{"compound": "orthorhombic AlB3N4", "space_group": "Imm2", "system": "at 6 GPa", "method": "GFN1-xTB (tight binding)", "calculated band gap [eV]": 1.07}